First-principles data

Formula  Space group  Theory  Result
SrIrP  P2₁3, #198  the Boltzmann equation for a metal (r²SCAN, scaled by Ziman's formula, with PBEsol's spin-orbit correction)  ρph(77 K) from Ziman's formula (r2SCAN, with any SOC correction) 6.95 micro-ohm cm
As4Te3Se3  R3m  r²SCAN+D4  net magnetic moment μ 0.0 μB/atom